{"formula": "gallium phosphide", "case": "Pt substitutional on Ga (Pt_Ga), charge +1, spin 1, about Cs symmetry, nucleus: Pt with 4 P at 2.31 to 2.34 Å, part of the defect and with the most spin", "xc": "HSE06", "remark": "transition-metal guests' couplings missed their lab check; the ground state is unsure; much of the isotropic part may be the PAW potential's error; the orbital term is left out, and may be large", "isotropic ¹⁹⁵Pt hyperfine coupling constant A_iso [MHz]": -535}